Q: What does DD-r2SCANH give for O substituting for S (4-fold site) in SnZnS2 [P63mc] (25% O)?
A: The calculated widest gap near the Fermi level is 1.582 eV and the calculated gap between filled and empty levels is 1.582 eV.

Q: What does PET-OMat-S (machine-learned potential) give for hexagonal CaHgSn [#186]?
A: The volume is 27.2 Å³ per atom.